compound; symmetry; method; electronic permittivity by r2SCAN
InO(OH) (indium oxyhydroxide); Pmn2_1, #31; r²SCAN; 3.85